Computed values

A substitutional vanadium impurity at the zirconium site in monoclinic ZrO2 (P21/c) (charge 0, spin 1/2, about C1 symmetry, nucleus: Zr with 7 O at 2.07 to 2.28 Å, 3.31 Å from the atom with the most spin) was studied in r²SCAN on HSE06 geometries (remark: hardly checked against measurements for such a metal; the isotropic part is numerically unsure by about 3 MHz; the isotropic part lacks core polarization; in a test radical the isotropic part was over 25% off the all-electron value), where its a_iso(⁹¹Zr) equals -6.73 MHz.